r²SCAN+rVV10 predicts that the reaction O-VCl3* + H2O + H2O → O-VCl2(OH)* + HCl + H2O (co-reactant's ligand exchange; following O-H* + VCl4 → O-VCl3* + HCl; the grafted V is bonded to one O and one OH of the surface) on α-cristobalite SiO2(101) with 4.9 single Si-OH groups per nm² (lateral cell area of 1.63 nm²) has a V-O internuclear distance across the new bond in the optimized product structure of 1.82 angstrom.